DFT-r2SCAN run on lithium metaborate [R-3c], (01-12) surface plane finished: valence band maximum below the vacuum level = 5.91 eV
DFT-PBEsol run on BiSF [P4/nmm], (211) surface plane finished: valence band maximum below the vacuum level = 5.81 eV
DFT-r2SCAN run on aluminum niobate [I4_1md], (100) surface plane finished: valence band maximum below the vacuum level = 7.82 eV
r2SCAN+rVV10 run on 2H-vanadium ditelluride [P6_3/mmc], (0001) surface plane finished: valence band maximum below the vacuum level = 5.34 eV
DFT-r2SCAN run on Ag3SbTe4 [I-42m], (001) surface finished: valence band maximum below the vacuum level = 5.13 eV
r2SCAN+rVV10 run on Li2PbSe3 [Cmc2_1], (110) surface plane finished: valence band maximum below the vacuum level = 5.48 eV
DFT-r2SCAN run on lutetium bismuthide [P-6m2], (11-22) surface plane finished: valence band maximum below the vacuum level = 4.38 eV
r2SCAN+U run on YNi4In3O14 [R-3m], (11-20) surface, no spin finished: valence band maximum below the vacuum level = 5.20 eV
DFT-r2SCAN run on CdSe2 [Pbca], (001) surface plane finished: valence band maximum below the vacuum level = 5.22 eV
DFT-r2SCAN run on Li3InP2 [Cmce], (221) surface finished: valence band maximum below the vacuum level = 3.99 eV
DFT-r2SCAN run on Mg3TiVN5 [P21], (101) surface finished: valence band maximum below the vacuum level = 4.26 eV
r2SCAN+rVV10 run on CdSb-type zinc monoarsenide, (111) surface plane finished: valence band maximum below the vacuum level = 4.59 eV